Computed values

rhombohedral PtZnGa2Al2(010) surface [R3m], 4.2 Å slab; PBEsol; E_surf: 1.1 J m⁻²
AgInI2 [I4/mcm]; PBEsol; hole effective mass mh* harmonically averaged over directions: 0.336 m0; Voigt–Reuss–Hill shear modulus: 8.91 GPa; modulus of elasticity (Hill average): 23.76 GPa; second-order elastic constant C11: 33.60 GPa; second-order elastic constant C12: 18.08 GPa; second-order elastic constant C13: 18.81 GPa
monoclinic GeSi2N4 [Cc], neutral interstitial N, 28-atom supercell, elemental reference states; PBEsol; E_f: 3.9 eV
ordered HfSTe0.25Se0.75, two-dimensional structure; PBE; conduction band minimum below the vacuum level: 5.1 eV
orthorhombic ordered WSi1.5Ge0.5 [Amm2]; SevenNet-0 (machine-learned potential); mean atomic volume: 14 Å3/atom
MnCoSn [P63/mmc], (11-20) surface, 8.6 Å film; PBEsol; density of electronic states g(E) within roughly 0.2 eV on either side of the Fermi level: 0.808 states/eV per atom; degree of spin polarisation around EF: -3.07 %; maximum local spin moment: 3.246 Bohr magnetons
tetragonal ordered Ga0.5Al0.5N(100) surface [P-4m2], 14.1 Å slab; PBE0@PBE; IP: 7.0 eV
monoclinic HfTa2Nb2C5(010) surface [Cm], 8.9 Å slab; r2SCAN; work function Φ: 3.5 eV
monoclinic Ba2SrCo3O6 [C2]; HSE06; net magnetization: 0.8 Bohr magnetons per atom
tetragonal MgMnGe(001) surface [P4/nmm], 12.9 Å slab; SevenNet-0 (machine-learned potential); E_surf: 0.3 J m⁻²
Ni3Sn [Pmmn], (100) surface, 6.3 Å film; PBE (remark: doubtful: it includes the strain energy of another functional's geometry); E_surf: 1.3 J m⁻²
3C-SiC [F-43m], (110) surface, 6.2 Å film, hydrogen-capped; MS2; IP: 5.4 eV